First-principles data

| compound | symmetry | system | method | remark | result |
|---|---|---|---|---|---|
| hcp Tc | P63/mmc | +2.4% uniaxial strain along [1-100], other dimensions held | PET-OMAD-S (machine-learned potential) | - | elastic strain energy 8.339 meV/atom; uniaxial normal stress (compression negative) 8.243 GPa |
| GeHf2O6 | C222, orthorhombic | +2% biaxial strain in the (100) plane, other dimensions held | CHGNet 0.3.0 (machine-learned potential) | - | elastic strain energy 8.268 meV/atom; average of the two in-plane principal stresses (tension taken as positive) 2.929 GPa |
| Ba2RuSnO6 | P4/mmm, tetragonal | +1% biaxial strain in the (001) plane, other dimensions held | MACE-MPA-0 (machine-learned potential) | - | elastic strain energy 2.804 meV/atom; average of the two in-plane principal stresses (tension taken as positive) 3.084 GPa |
| NbRuCo | Imma, orthorhombic | +1% biaxial strain in the (100) plane | PET-OMat-S (machine-learned potential) | - | elastic strain energy 3.013 meV/atom; average of the two in-plane principal stresses (tension taken as positive) 3.334 GPa |
| MoSTe | - | 2D sheet, +2% biaxial strain in its plane | r²SCAN | - | elastic strain energy 10.16 meV/atom; average in-plane stress σ2D (+ tensile, − compressive) 2.509 N/m |
| Sc2InAl2N5 | C2/m, monoclinic | -1% biaxial strain in the (010) plane | PET-OMat-S (machine-learned potential) | - | elastic strain energy 2.986 meV/atom; average of the two in-plane principal stresses (tension taken as positive) -4.515 GPa |
| SnSi4C5 | Cm | +1% uniaxial strain along [010], other dimensions held | PET-OMAD-S (machine-learned potential) | - | elastic strain energy 1.410 meV/atom; uniaxial normal stress (compression negative) 3.972 GPa |
| Mg4Zn3O7 | R-3m, rhombohedral | +1.2% biaxial strain in the (0001) plane | MACE-MPA-0 (machine-learned potential) | - | elastic strain energy 2.998 meV/atom; average of the two in-plane principal stresses (tension taken as positive) 3.977 GPa |
| CdHgSe2 | P3m1, trigonal | +2.4% uniaxial strain along [1-100] | optB88-vdW | - | elastic strain energy 1.709 meV/atom; uniaxial normal stress (compression negative) 0.789 GPa |
| SmPd2Ga2 | I4/mmm | -2.4% uniaxial strain along [100] | MACE-MPA-0 (machine-learned potential) | - | elastic strain energy 1.398 meV/atom; uniaxial normal stress (compression negative) -0.919 GPa |
| SiGe2C | P-4m2, tetragonal | +1.5% uniaxial strain along [100], other dimensions held | PET-MAD-S 1.6 (machine-learned potential) | - | elastic strain energy 2.139 meV/atom; uniaxial normal stress (compression negative) 2.798 GPa |
| MgCdCl4 | - | 2D sheet, -1% uniaxial strain in its plane, at right angles to a shortest lattice vector | GGA-PBEsol | - | elastic strain energy 0.437 meV/atom; 2D uniaxial stress σ (positive in tension) -0.331 N/m |
| Sn2SSe3 | P3m1, trigonal | -2.25% biaxial strain in the (0001) plane, other dimensions held | PBE+D3(BJ) | - | elastic strain energy 11.68 meV/atom; average of the two in-plane principal stresses (tension taken as positive) -3.473 GPa |
| HgZnSe2 | P3m1, trigonal | -0.8% biaxial strain in the (10-10) plane | GGA-PBEsol | - | elastic strain energy 0.926 meV/atom; average of the two in-plane principal stresses (tension taken as positive) -0.677 GPa |
| zinc blende InAs | - | +5.4% shear strain between [001] and [110] | LDA | - | elastic strain energy 9.150 meV/atom; τ 2.010 GPa |
| BaTiO3 | Pm, monoclinic | +1% biaxial strain in the (001) plane | CHGNet 0.3.0 (machine-learned potential) | - | elastic strain energy 2.083 meV/atom; average of the two in-plane principal stresses (tension taken as positive) 0.732 GPa |
| RuCo2NiSi8 | Pmmm | -0.75% biaxial strain in the (001) plane | GGA-PBEsol | doubtful | elastic strain energy 1.224 meV/atom |
| 33R-SiC | R3m | -1.5% uniaxial strain along [11-20] | PET-OMat-S (machine-learned potential) | - | elastic strain energy 3.432 meV/atom; uniaxial normal stress (compression negative) -7.088 GPa |
| Ni8GeSi7 | Pm, monoclinic | +3.6% uniaxial strain along [001] | GFN1-xTB (tight binding) | doubtful: it relaxed to a cell whose proportions differ from the given one's by over 8% | elastic strain energy 3.056 meV/atom; uniaxial normal stress (compression negative) 1.755 GPa |
| Sc5Al2N7 | R-3m, rhombohedral | +2% uniaxial strain along [0001], other dimensions held | PET-MAD-S 1.6 (machine-learned potential) | - | elastic strain energy 5.962 meV/atom; uniaxial normal stress (compression negative) 9.179 GPa |
| NbWS4 | - | sheet, +1.5% biaxial strain in its plane | PET-OMat-S (machine-learned potential) | - | elastic strain energy 6.592 meV/atom; average in-plane stress σ2D (+ tensile, − compressive) 2.199 N/m |
| CdSn3O4 | - | 2D sheet, +2% uniaxial strain in its plane, at right angles to a shortest lattice vector | GGA-PBEsol | - | elastic strain energy 2.629 meV/atom; 2D uniaxial stress σ (positive in tension) 1.219 N/m |
| HfTaTi2O8 | Pmmm, orthorhombic | +0.5% biaxial strain in the (001) plane | CHGNet 0.3.0 (machine-learned potential) | - | elastic strain energy 0.835 meV/atom; average of the two in-plane principal stresses (tension taken as positive) 2.242 GPa |
| In2Ga2PSbAs2 | C2, monoclinic | +1% uniaxial strain along [010] | GGA-PBE | - | elastic strain energy 0.467 meV/atom; uniaxial normal stress (compression negative) 0.583 GPa |